Simulation summary

Within r²SCAN+rVV10, HfZnBa2Te5 in Cmc2_1, no. 36 is found to have a first-neighbor distance r(Zn–Te) of 2.57 angstrom, a first-neighbor distance r(Hf–Te) of 2.84 angstrom and a first-neighbor distance r(Ba–Te) of 3.38 angstrom.
Within r2SCAN, Ni2MgSc8 in C2/m, no. 12 is found to have a formation energy from the elements of -0.16 eV per atom.
CaTlIO6 in P-31c, no. 163 was studied in r2SCAN, where its O 2p orbital occupancy per atom equals 5.0 and its occupied O 2p band centre relative to the VBM equals -2.20 eV.
IrRh3La2Ge4 in P-4m2, no. 115 was studied in r2SCAN, where its ħω_p equals 4.04 eV, its RMS Fermi velocity equals 4.48 ×10⁵ m/s, its resistivity–mean free path product (ρλ) equals 14.4 ×10⁻¹⁶ Ω m², its ħω_p,min equals 2.41 eV, its maximum plasma energy ħω_p equals 4.64 eV and its best-axis ρλ equals 11.1 ×10⁻¹⁶ Ω m².
Sc2SbTe in R3m, no. 160 was studied in r²SCAN+rVV10, where its average partial charge on scandium by Bader partitioning equals 1.54 e, its average partial charge on antimony by Bader partitioning equals -1.72 e and its average partial charge on tellurium by Bader partitioning equals -1.37 e.
Within r²SCAN+U, CoCaF4 in Cmmm, no. 65 is found to have an E above hull of 61 meV atom⁻¹ and a ρ of 3.54 g/cm3.
Cd2AsCl2 in P2_1/c, no. 14 was studied in r²SCAN+rVV10, where its stiffness coefficient c46 equals 1.5 GPa.
HgSn2Br6 in C2/m was studied in r²SCAN+rVV10 shifted to the HSE06 gap, where its direct absorption edge (α = 1 μm⁻¹) equals 2.95 eV, its calculated excess of the optical onset over the energy gap equals 0.31 eV, its direct absorption edge (α = 10 μm⁻¹) equals 3.63 eV, its 589 nm absorption coefficient due to k-conserving transitions equals 0.00 per μm and its photovoltaic efficiency limit of a 0.5 μm film from direct optical transitions equals 4.6 %.
Within r2SCAN, NiCoMo2 in Pmmm, no. 47 is found to have a magnitude of the Co quadrupole coupling constant of 3.35 MHz, a highest pure quadrupole resonance frequency of cobalt of 0.716 MHz, a Vzz(Ni) of 0.62 ×10²¹ V/m², an EFG asymmetry parameter η at the Ni site of 0.63, a magnitude of the Ni quadrupole coupling constant of 2.44 MHz and a highest pure quadrupole resonance frequency of nickel of 1.30 MHz.
AlCoMnSi in Pmmm, no. 47 was studied in r2SCAN, where its magnetic polarization J equals 0.20 T and its Fermi-level spin polarization equals -66 %.
PbAg2Cs3F9 in P-3m1, no. 164 was studied in r2SCAN, where its mean Cs Bader volume equals 32.8 Å3, its mean Ag Bader volume equals 15.6 Å3, its mean Pb Bader volume equals 17.6 Å3 and its mean F Bader volume equals 15.0 Å3.
Within r2SCAN, AuRh2Ge4 in R-3m, no. 166 is found to have an average partial charge on rhodium by Bader partitioning of -0.58 e, an average partial charge on gold by Bader partitioning of -0.48 e and an average partial charge on germanium by Bader partitioning of 0.41 e.
Tl2GeAs2S6 in P-3 was studied in r²SCAN+rVV10, where its magnitude of the S quadrupole coupling constant equals 25.3 MHz and its highest pure quadrupole resonance frequency of sulfur equals 14.2 MHz.
PdFr3H5 in P4/mbm, no. 127 was studied in r2SCAN, where its first-neighbor distance r(Pd–H) equals 1.65 angstrom and its first-neighbor distance r(Fr–H) equals 3.05 angstrom.
Within r²SCAN+U, CrMgBO4 in Pnma, no. 62 is found to have an average partial charge on magnesium by Bader partitioning of 1.77 e, an average partial charge on chromium by Bader partitioning of 1.85 e, an average partial charge on boron by Bader partitioning of 2.42 e and an average partial charge on oxygen by Bader partitioning of -1.51 e.
FeZr3 in Immm, no. 71 was studied in r2SCAN, where its average partial charge on zirconium by Bader partitioning equals 0.58 e and its average partial charge on iron by Bader partitioning equals -1.73 e.
Within r²SCAN+U, MnAg3O4 in C2/m, no. 12 is found to have a calculated VBM–CBM gap of 0.00 eV.
Within r2SCAN, ZnGa5Bi in P4/mmm is found to have a mean Zn Bader volume of 15.0 Å3, a mean Ga Bader volume of 19.0 Å3 and a mean Bi Bader volume of 32.5 Å3.
In3Nb4Ta2C3 in C2/c, no. 15 was studied in r2SCAN, where its average volume per atom equals 15.7 Å³ per atom.
Within r²SCAN+rVV10, ZnNiTe in R3m is found to have an energy width ΔE of the hyperbolic window of 0.27 eV and an avg. Im ε_inter for λ from 800 to 2500 nm of 12.
Within r2SCAN, Gd3NCl6 in P-1, no. 2 is found to have an elastic shear modulus of 21.1 GPa, a tensile modulus of 52.8 GPa, a Poisson's ratio of 0.25, a ρ of 4.77 g/cm3, an inverse volume compressibility of 33.6 GPa and an AU of 0.44.
Within r2SCAN, TiCu2S3 in C2/m, no. 12 is found to have a bulk modulus B0 of 66 GPa.
Within r2SCAN, V3CaSb4 in Fmmm, no. 69 is found to have a formation energy from the elements of -0.42 eV per atom.
Within r2SCAN, SrSi7N10 in Pc, no. 7 is found to have an energy separation ΔE to the next valence band of 0.00 eV.
AlTlCs2H6 in Fm-3m, no. 225 was studied in r2SCAN, where its first-neighbor distance r(Al–H) equals 1.78 angstrom, its first-neighbor distance r(Tl–H) equals 2.63 angstrom and its first-neighbor distance r(Cs–H) equals 3.15 angstrom.
Within r²SCAN+U, Li2Ni3RhO8 in C2/m is found to have a VB1–VB2 splitting in the spin channel of the VBM of 0.36 eV.
Pd2SbTe3 in P-3m1, no. 164 was studied in r2SCAN, where its reflectance at a wavelength of 450 nm equals 71 %, its reflectance at a wavelength of 550 nm equals 70 %, its reflectance at a wavelength of 633 nm equals 71 % and its reflectance at a wavelength of 650 nm equals 71 %.
Within r2SCAN, TiMoSi in Pnma is found to have a ρλ product along the least favorable axis of 21.7 ×10⁻¹⁶ Ω m².
Within r2SCAN, C10H8CdCl2N2 in Pban, no. 50 is found to have a r2SCAN band gap before spin-orbit correction of 3.05 eV.
Within r2SCAN, LaSr2Si4 in Immm, no. 71 is found to have an absorptive part of the interband relative permittivity at 0.5 eV of 31, an absorptive part of the interband relative permittivity at 0.75 eV of 35, an absorptive part of the interband relative permittivity at 1 eV of 23, an absorptive part of the interband relative permittivity at 1.25 eV of 19, an absorptive part of the interband relative permittivity at 1.5 eV of 14 and an absorptive part of the interband relative permittivity at 2 eV of 7.5.
HoPr2K3S6 in C2/m, no. 12 was studied in r²SCAN+rVV10 (remark: 4f levels left out), where its E above hull equals 6 meV atom⁻¹ and its ρ equals 3.88 g/cm3.
Within r²SCAN+rVV10, CdNa2GeS4 in I-4, no. 82 is found to have a CBM effective mass of 0.33 m₀.